Simulation summary

With r2SCAN, we obtain for an O atom (bonded to 1 In, 1 Ga and 1 Zn; 3.07 Å from the defect) at an O vacancy holding one H (charge +1; as H on metal; the missing O was bonded to 3 In; nearest metals In at 2.1 Å, In at 2.1 Å, In at 2.2 Å, Zn at 2.9 Å and Ga at 3.4 Å) in a-InGaZnO₄ (cooling rate 3 K/ps) (remark: not checked against measurements; a learned potential made the glass; without the cell's charged background, about 0.2 eV higher per unit of positive charge; with the core hole its sign may differ) an initial-state O 1s binding-energy shift (relative to its element's mean in the defect-free film) of -0.06 eV and an initial-state O 1s binding-energy shift (relative to the same atom without the defect) of 0.30 eV.